Simulation summary

Formula, System, Functional, Remark, Stable defect charge at EF = EV of 1L-WSe2 [e], Stable charge state with the Fermi level at the conduction band minimum of monolayer WSe2 [e]
O vacancy with added H near the interface of amorphous HfO2 on monolayer WSe2, "within non-crystalline HfO2, 2.0 Å from interface no. 1", TASK, one site in one model; shallow levels aren't counted; the passivant doesn't stay bonded at the defect; a nearby site is lower; a lower state of another sort isn't counted; includes a wider rearrangement of the stack, 3, 1